DFT results

compound & symmetry & case & functional & remark & electron band mass [m0] & expt. \\
\hline
Pb$_{7}$SSe$_{4}$Te$_{2}$ & R-3m & ε = +1.6% along [11-20], all other strain components zero & PBEsol & doubtful & 0.12 & - \\
ZnAg$_{2}$SiS$_{4}$ & Pc & +0.5% [001] uniaxial strain & PBEsol & - & 0.19 & - \\
ordered Ba$_{1.5}$Ca$_{0.5}$CoO$_{4}$ & P-3m1 & - & r2SCAN & not the ground state & 2.50 & - \\
cadmium magnesium telluride Cd$_{5}$Mg$_{2}$Te$_{7}$ & R3m & -1.6% [0001] uniaxial strain & r2SCAN & - & 0.12 & - \\
SiSSe & P21/c & +1% uniaxial strain along [001] & rev-vdW-DF2 & - & 0.77 & - \\
HfAc$_{2}$N$_{2}$Te$_{2}$ & I4/mmm & - & WC & doubtful & 0.29 & - \\
ordered YGa$_{2}$Al$_{0.5}$In$_{0.5}$N$_{4}$ & Amm2 & - & r2SCAN & - & 0.22 & - \\
tetragonal NbKO$_{3}$ & - & +1% (110) biaxial strain & HSE06 & doubtful & 0.43 & - \\
Mg2In2Se3Te2 & P-3m1 & on the lattice of Mg2In2S3Te2 & BEEF-vdW & - & 0.28 & - \\
SnCdTlKSe$_{4}$ & I222 & - & OFR2 & doubtful & 0.48 & - \\
C$_{10}$H$_{10}$I$_{2}$CdN$_{6}$O$_{2}$ & P-1 & - & LDA & doubtful & 4.27 & - \\
HgInBr4 & P-1 & on the lattice of HgGaBr4 & LDA & - & 0.66 & - \\
Cs$_{2}$GeCl$_{5}$Br & I4mm & - & LDA & - & 0.74 & - \\
ordered SnS$_{0.5}$Se$_{0.5}$ & - & ultrathin sheet & SCAN & doubtful & 0.15 & - \\
CSe$_{2}$ & P4$_{2}$/mnm & under an applied pressure of 3 GPa & LDA & - & 0.53 & - \\
ScPO4 & Cmcm & - & r2SCAN & - & 1.34 & - \\
GaAl2N3 & Imm2 & - & LDA+SOC & - & 0.37 & - \\
SiO2 & P6322 & -1.6% uniaxial strain along [11-20] & r2SCAN & - & 0.57 & SiO2 (amorphous): electron mass 0.5 m_e (film, tunnelling effective mass, thermally grown thin oxide, Fowler-Nordheim tunnelling) \\
silver bismuth telluride AgBiTe$_{2}$ & I-42d & - & PBEsol & doubtful & 0.62 & - \\
tetragonal TiMg$_{2}$O$_{4}$ & - & - & PBEsol & doubtful & 4.75 & - \\
ordered HgBe$_{2}$Se$_{1.5}$Te$_{1.5}$ & P3m1 & - & rSCAN & doubtful: the gap is so narrow that the bands may be inverted & 0.13 & - \\
strontium bismuth tin oxide SrBi$_{2}$SnO$_{6}$ & R3 & -0.8% (10-10) biaxial strain & PBEsol & doubtful & 1.12 & - \\
SeO3 & Ama2 & - & LDA & - & 0.77 & - \\
Ag$_{3}$AsO$_{3}$ & R3c & -0.75% (0001) biaxial strain & PBEsol & - & 1.10 & - \\
SiP$_{2}$O$_{7}$ & P6$_{3}$/m & - & PBEsol & - & 0.54 & - \\
BiSO & I4/mmm & - & HLE17 & - & 0.40 & - \\
CS$_{2}$ & Pbcn & - & LDA & doubtful & 1.68 & - \\
CClN & I4mm & - & r²SCAN+D4 & doubtful & 1.24 & - \\
Ba3SrTa2O9 & P63/m & +2.4% biaxial strain in the (0001) plane, other dimensions held & PBEsol & - & 1.10 & - \\
C$_{2}$H$_{4}$Sb$_{4}$ & Cc & - & rVV10 & - & 0.57 & - \\
CdYAsO & P4/nmm & - & PBEsol & - & 0.14 & - \\
ordered Rb$_{0.4}$Na$_{0.6}$Br & C2/m & - & EV93 & - & 0.39 & - \\